Q: What does HSE06 on r2SCAN geometries give for an In atom (bonded to 5 O; 3.61 Å from the defect) at interstitial H (charge +1; as a hydroxyl; nearest metals Ga at 2.5 Å, Zn at 2.5 Å, Zn at 2.9 Å, In at 3.1 Å and In at 3.4 Å) in a-InGaZnO$_4$ (low density, 5.24 g/cc) (remark: such values missed their lab check, which had only other elements; a learned potential made the glass)?
A: The C_Q (e²qQ/h) of ¹¹⁵In is -232 MHz.

Q: What does r2SCAN give for an In atom (bonded to 6 O at 2.09 to 2.61 Å) in In-Ga-Zn oxide (amorphous, 2:1:1 metal atomic ratio) (pristine, quenched model 2) (remark: such values missed their lab check, which had only other elements; a learned potential made the glass)?
A: The C_Q (e²qQ/h) of ¹¹⁵In is 157 MHz and the electric field gradient asymmetry parameter is 0.25.

Task: estimate the HSE06 on r2SCAN geometries result for an In atom (bonded to 6 O; 3.76 Å from the defect) at an O vacancy (charge 0; the missing O was bonded to 3 In; nearest metals In at 1.7 Å, In at 2.0 Å, In at 2.1 Å, In at 3.7 Å and In at 3.7 Å) in indium gallium oxide (amorphous, 3 In per 1 Ga) (remark: such values missed their lab check, which had only other elements; a learned potential made the glass; the structure isn't a minimum in HSE06; it may ionize in a larger cell).
Answer: C_Q (e²qQ/h) of ¹¹⁵In 185 MHz

Task: estimate the LAK on r2SCAN geometries result for an In atom (bonded to 5 O at 2.06 to 2.61 Å) in In-Ga-Zn oxide (amorphous, 4:2:3 metal atomic ratio) (pristine, quenched model 2) (remark: such values missed their lab check, which had only other elements; a learned potential made the glass; the sign means little, as η is near 1).
Answer: C_Q (e²qQ/h) of ¹¹⁵In -137 MHz

Q: What does r2SCAN give for an In atom (bonded to 5 O at 2.09 to 2.16 Å) in In-Ga-Zn oxide (amorphous, 1:1:2 metal atomic ratio) (pristine, quenched model 2) (remark: such values missed their lab check, which had only other elements; a learned potential made the glass)?
A: The C_Q (e²qQ/h) of ¹¹⁵In is -179 MHz and the electric field gradient asymmetry parameter is 0.62.

Task: estimate the LAK on r2SCAN geometries result for an In atom (bonded to 6 O at 2.08 to 2.43 Å) in In-Ga-Zn oxide (amorphous, 5:1:3 metal atomic ratio) (pristine, quenched model 2) (remark: such values missed their lab check, which had only other elements; a learned potential made the glass).
Answer: C_Q (e²qQ/h) of ¹¹⁵In -252 MHz

Q: What does HSE06 on r2SCAN geometries give for an In atom (bonded to 7 O at 2.06 to 2.45 Å) in amorphous In-Ga-Zn oxide (In:Ga:Zn = 3:1:2) (defect-free, quenched sample 1) (remark: such values missed their lab check, which had only other elements; a learned potential made the glass)?
A: The C_Q (e²qQ/h) of ¹¹⁵In is -301 MHz.

Q: What does HSE06 on r2SCAN geometries give for an In atom (bonded to 6 O; to 5 O without the defect; 2.94 Å from the defect) at an O vacancy holding two H (charge +2; as one H on metal and a hydroxyl; the missing O was bonded to 3 In and 1 Zn; nearest metals In at 1.9 Å, In at 2.3 Å, Zn at 2.6 Å, In at 2.8 Å and In at 3.4 Å) in In-Ga-Zn oxide (amorphous, 10:1:1 metal atomic ratio) (remark: such values missed their lab check, which had only other elements; a learned potential made the glass)?
A: The C_Q (e²qQ/h) of ¹¹⁵In is -232 MHz.

Q: What does LAK on r2SCAN geometries give for an In atom (bonded to 5 O at 2.05 to 2.19 Å) in In-Ga-Zn oxide (amorphous, 4:1:1 metal atomic ratio) (pristine, quenched model 3) (remark: such values missed their lab check, which had only other elements; a learned potential made the glass)?
A: The C_Q (e²qQ/h) of ¹¹⁵In is -183 MHz.

Q: What does HSE06 on r2SCAN geometries give for an In atom (bonded to 6 O at 2.06 to 2.34 Å) in amorphous In$_2$O$_3$ (pristine, quenched model 3) (remark: such values missed their lab check, which had only other elements; a learned potential made the glass)?
A: The C_Q (e²qQ/h) of ¹¹⁵In is 215 MHz.

Task: estimate the HSE06 on r2SCAN geometries result for an In atom (bonded to 5 O; 3.63 Å from the defect) at an O vacancy holding one H (charge -1; as H on metal; the missing O was bonded to 4 In; nearest metals In at 1.9 Å, In at 2.1 Å, In at 2.3 Å, In at 2.6 Å and Zn at 3.1 Å) in indium zinc oxide (amorphous, 1 In per 1 Zn) (remark: such values missed their lab check, which had only other elements; a learned potential made the glass; it may ionize in a larger cell; metals trap two of the electrons, and in HSE06 such forms are almost never as stable as charge +1).
Answer: C_Q (e²qQ/h) of ¹¹⁵In 201 MHz

Task: estimate the HSE06 on r2SCAN geometries result for an In atom (bonded to 5 O; 3.51 Å from the defect) at an O vacancy holding two H (charge +2; as one H on metal and a hydroxyl; the missing O was bonded to 4 In; nearest metals In at 2.1 Å, In at 2.2 Å, In at 2.7 Å, In at 3.1 Å and In at 3.5 Å) in amorphous In-Zn oxide (In:Zn = 2:1) (remark: such values missed their lab check, which had only other elements; a learned potential made the glass).
Answer: C_Q (e²qQ/h) of ¹¹⁵In 355 MHz

Task: estimate the r2SCAN result for an In atom (bonded to 5 O; to 4 O without the defect; 3.33 Å from the defect) at an O vacancy holding one H (charge -1; as H on metal; the missing O was bonded to 1 In, 1 Ga and 1 Zn; nearest metals Ga at 1.6 Å, In at 2.2 Å, Zn at 2.9 Å, In at 3.3 Å and In at 3.5 Å) in In-Ga-Zn oxide (amorphous, 5:1:6 metal atomic ratio) (remark: such values missed their lab check, which had only other elements; a learned potential made the glass; it may ionize in a larger cell; metals trap two of the electrons, and in HSE06 such forms are almost never as stable as charge +1).
Answer: C_Q (e²qQ/h) of ¹¹⁵In -278 MHz and electric field gradient asymmetry parameter 0.77

Q: What does HSE06 on r2SCAN geometries give for an In atom (bonded to 6 O; 3.07 Å from the defect) at interstitial H (charge +1; as a hydroxyl; nearest metals Ga at 2.4 Å, In at 2.6 Å, In at 2.9 Å, In at 2.9 Å and In at 3.1 Å) in In-Ga-Zn oxide (amorphous, 3:2:1 metal atomic ratio) (remark: such values missed their lab check, which had only other elements; a learned potential made the glass; includes a lasting rearrangement of the glass)?
A: The C_Q (e²qQ/h) of ¹¹⁵In is 306 MHz.

Q: What does LAK on r2SCAN geometries give for an In atom (bonded to 6 O at 2.07 to 2.25 Å) in In-Ga-Zn oxide (amorphous, 2:2:1 metal atomic ratio) (pristine, quenched model 7) (remark: such values missed their lab check, which had only other elements; a learned potential made the glass)?
A: The C_Q (e²qQ/h) of ¹¹⁵In is -141 MHz.

Q: What does r2SCAN give for an In atom (bonded to 5 O at 2.09 to 2.31 Å) in amorphous In-Ga oxide (In:Ga = 1:1) (defect-free, quenched sample 2) (remark: such values missed their lab check, which had only other elements; a learned potential made the glass)?
A: The C_Q (e²qQ/h) of ¹¹⁵In is -223 MHz and the electric field gradient asymmetry parameter is 0.14.